compound  symmetry  case  theory  remark  result
BaAs₃(110) surface  P2₁/c  9.9 Å film  r²SCAN+D3(BJ)-ATM  -  surface energy 0.53 J/m2
Al₂NP(110) surface  Pmc2₁  15.1 Å film  r2SCAN  -  electron affinity 3.57 eV
Ti₃VC₃  Cmcm  neutral Ti self-interstitial, 28-atom cell  r²SCAN+D3(BJ)  doubtful: the average over energy may be far from the value at the Fermi level itself, and can even change the other way  density of states within about 0.4 eV of the Fermi level 0.424 states/eV per atom
antiperovskite Y₃AlC  -  Zn atom occupying an Al lattice site, 1 in 8  r2SCAN  -  calculated gap between filled and empty levels 0.000 eV
CdZnO₂(110) surface  Cmc2₁  9.1 Å film  r²SCAN+D3(BJ)  doubtful: the cells may differ in a second way, such as a distortion that only some of them made, so their differences needn't come from the stated change  surface energy 1.24 J/m2
Ti₄Ir₄Si₃Ge  Pm  -  PBEsol  -  energy of formation -0.97 eV/atom
BaPd₂P  I4₁/amd  Zn atom occupying a Pd lattice site, 1 in 16  r2SCAN  -  lattice constant a 5.152 Å; lattice constant c 15.53 Å; mean distance from the doped site to its 4 nearest neighbours 2.375 Å; change in volume per atom -0.347 %
TaCo₂Ni  P4/mmm  neutral vacant Ta site, 32-atom cell  PBEsol+DMFT  -  largest lasting moment of a d shell in the paramagnet 0.439 μB; largest instantaneous moment of a d shell 1.494 μB
HfPd₂Au₆  C2/m  -  MACE-MPA-0 (machine-learned potential)  -  bulk modulus 143 GPa
MgSc₄Ir₂Cu  R3̄m  neutral vacant Sc site (next to 1 Cu, 4 Ir, 3 Mg and 6 Sc), 32-atom cell, from the pure elements  r2SCAN  -  defect formation energy 1.03 eV
Ta₃Nb₈(001) surface  C2/m  18.6 Å film  HSE12  doubtful: it includes the strain energy of another functional's geometry  surface energy 2.74 J/m2
Ti₂MoNi₉  P4/mmm  neutral Ni-on-Ti antisite defect, 48-atom cell, from the pure elements  HSE06  doubtful: it includes the strain energy of another functional's geometry  defect formation energy 0.69 eV
Pt2GeSi2  P21/m  (010) surface, 7.2 Å film  HSE06  -  density of states within about 0.2 eV of the Fermi level 0.419 states/eV per atom
CsO₄Br(001) surface  I4₁/amd  14.8 Å film  HSE12s  -  ionization energy 8.97 eV
SrMg2AuGa  I4mm  (100) surface, 6.6 Å film  HSEsol  -  calculated band gap 0.00 eV
WRuO₄  Cmmm  -  revTPSS  -  density of states within about 0.4 eV of the Fermi level 0.450 states/eV per atom